Calculated properties

HSE run on HgAg2SiSe3Te (space group Cm), (010) face, slab thickness = 12.5 Å finished: valence band maximum below the vacuum level = 6.10 eV
BEEF-vdW run on Cu2MgSiS2Se2 (space group Fmm2), (110) face, slab thickness = 11.0 Å finished: valence band maximum below the vacuum level = 5.72 eV
DFT-LDA run on Zn3SSeTe (space group Imm2), (100) face, slab thickness = 4.0 Å finished: valence band maximum below the vacuum level = 5.47 eV
HSEsol run on ZrGe2O6 (space group P-31m), (10-10) face, slab thickness = 12.7 Å finished: valence band maximum below the vacuum level = 8.30 eV
DFT-LDA run on MgCdHgS3 (space group Imm2), (010) surface, 10.3 Å film finished: valence band maximum below the vacuum level = 6.01 eV
HISS run on Sn2O3 (tin sesquioxide) (space group C2/m), isolated sheet, thickness of 2 layers finished: valence band maximum below the vacuum level = 5.96 eV
GGA-PBEsol run on ordered MgSe0.5Te0.5 (space group P3m1), (11-20) face, slab thickness = 13.2 Å finished: valence band maximum below the vacuum level = 5.88 eV
HSE03 run on Zn2MnN3 (space group Cmc21), (100) face, slab thickness = 14.1 Å (remark: not the ground state; doubtful: this k-mesh is coarse for a metal) finished: valence band maximum below the vacuum level = 5.15 eV
HSE run on BiMnS2Br (space group C2/m), (100) face, slab thickness = 12.5 Å (remark: not the ground state) finished: valence band maximum below the vacuum level = 5.06 eV
SCAN+rVV10 run on InNbO4 (indium niobate) (space group P2/c), (010) face, slab thickness = 17.4 Å finished: valence band maximum below the vacuum level = 7.28 eV
DFT-LDA run on BiAlTe3 (space group P21/m), (110) surface, 11.1 Å film finished: valence band maximum below the vacuum level = 5.61 eV
rVV10 run on PtSn2ZrSe8 (space group C2), isolated sheet, 1 layer thick finished: valence band maximum below the vacuum level = 5.93 eV
rVV10 run on InGeS3 (space group C2/m), isolated sheet, thickness of 2 layers finished: valence band maximum below the vacuum level = 6.08 eV
HSE run on RbAgH2Br4 (space group I222), (010) surface, 4.0 Å film finished: valence band maximum below the vacuum level = 6.86 eV
r²SCAN run on InBi2S4Cl (space group C2/m), (010) face, slab thickness = 9.7 Å finished: valence band maximum below the vacuum level = 5.98 eV
MS-B86bl run on PbFrCO3F (space group P-6m2), (11-20) face, slab thickness = 13.5 Å finished: valence band maximum below the vacuum level = 5.27 eV
HSE run on ordered Cd0.25Zn0.75S (space group Cm), (010) face, slab thickness = 5.8 Å finished: valence band maximum below the vacuum level = 6.79 eV
HSEsol run on K2UO4 (potassium uranate) (space group I4/mmm), (001) face, slab thickness = 19.8 Å finished: valence band maximum below the vacuum level = 4.85 eV
r2SCAN+rVV10 run on RhPCl2 (space group P3m1), sheet, 2 layers (remark: doubtful) finished: valence band maximum below the vacuum level = 7.41 eV
r²SCAN run on Zn2WO4 (space group C2/c), (001) surface, 6.5 Å film (remark: doubtful: the cells may differ in a second way, such as a distortion that only some of them made, so their differences needn't come from the stated change) finished: valence band maximum below the vacuum level = 5.28 eV
SCAN+rVV10 run on ordered LiBa0.5Ca0.5P (space group P-3m1), (11-20) face, slab thickness = 11.0 Å finished: valence band maximum below the vacuum level = 3.56 eV
r2SCAN+rVV10 run on NiPt3O8 (space group R-3m), isolated sheet, thickness of 2 layers finished: valence band maximum below the vacuum level = 7.55 eV
rev-vdW-DF2 run on CsRhSe2 (space group P-3m1), (11-20) surface, 11.6 Å film finished: valence band maximum below the vacuum level = 3.15 eV
GGA-PBEsol run on HgCd2Te3, film with its surfaces parallel to the (010) planes, ~14 Å slab cut parallel to the {110} planes of the cubic parent structure finished: valence band maximum below the vacuum level = 5.04 eV